First-principles data

With HSE06 at r²SCAN's lattice, we obtain for C substituting for O (C_O) in wurtzite OZn (P6_3mc) (defect charge -1, Cs point symmetry) an average distance between the defect C atom and 4 neighboring Zn atoms of 1.958 Å.

With HSE06, we obtain for a complex of F substituting for C and N substituting for C (F_C–N_C) in 4H-CSi (4H polytype, charge -1, spin 1/2, on the hexagonal site of C and the quasi-cubic site of C, about C1 symmetry, nucleus: Si with 3 C at 1.89 to 1.94 Å, 2.97 Å from the atom with the most spin) (remark: the isotropic part lacks core polarization) a ²⁹Si isotropic hyperfine coupling constant of -282 MHz and a b(²⁹Si) (A∥ = a + 2b) of -19.5 MHz.

Calculations on the gas-phase dissociative ionization e⁻ + InMe2Cl → InMeCl⁺ + CH3 + 2 e⁻ with CCSD(T)//ωB97X-D3(BJ) (remark: not checked against measurements) yield a 0 K thermochemical limit for the reaction of 9.63 eV.

Calculations on an m-ZrO2 (010) slab in vacuum (P21/c, 6 cation layers) (under +1.5% biaxial strain, clean surfaces) with one-shot HSE06 on r²SCAN+rVV10 orbitals and geometries (remark: not checked against measurements; the k-mesh can miss a band edge) yield an E_ea relative to the bulk conduction-band edge (mean of both sides) of 3.39 eV.

With rev-vdW-DF2, we obtain for the reaction SiHOC(CH3)(CHC(CH3)(O))* → SiOC(CH3)(CHC(CH3)(O))* + H* on Ru(0001) (remark: this method missed its lab check) an activation barrier relative to the adsorbed reactant of 0.19 eV.

Calculations on rutile TiO2 with 2 Ga for Ti and 1 Mo for Ti in 8 formula units (lowest arrangement found, stress-free, space group Imm2, the ideal rutile cell's axes a ≤ b) with PBEsol on r²SCAN+rVV10 geometries (remark: not checked against measurements) yield a mean Born effective charge Z*_aa of Ti of 5.56 e, a mean Ti BEC along b of 5.56 e, a mean Z*_cc(Ti) of 6.59 e, a mean Born effective charge Z*_aa of Mo of 6.73 e, a mean Mo BEC along b of 6.73 e and a mean Z*_cc(Mo) of 8.11 e.

Calculations on the neon–niobium neutral-atom pair in isolation (lowest state found, referenced to the free atoms) with scalar-relativistic r²SCAN (remark: not checked against measurements) yield a pair potential V(r) at r = 0.2 Å of 7807.9 eV, a pair potential V(r) at r = 0.25 Å of 4873.1 eV, a pair potential V(r) at r = 0.3 Å of 3179.1 eV, a pair potential V(r) at r = 0.35 Å of 2166.4 eV, a pair potential V(r) at r = 0.4 Å of 1537.8 eV and a pair potential V(r) at r = 0.45 Å of 1128.3 eV.

Calculations on an O atom (bonded to 3 Ga; 3.93 Å from the defect) at an O vacancy (charge 0; the missing O was bonded to 3 Ga; nearest metals Ga at 1.5 Å, Ga at 1.6 Å, Ga at 2.2 Å, Ga at 3.4 Å and Ga at 3.7 Å) in Ga-Zn-O in the amorphous phase (Ga:Zn at. ratio 5:1) with HSE06 on r²SCAN geometries (remark: such values missed their lab check; a learned potential made the glass) yield an oxygen-17 quadrupolar coupling C_Q of 4.89 MHz.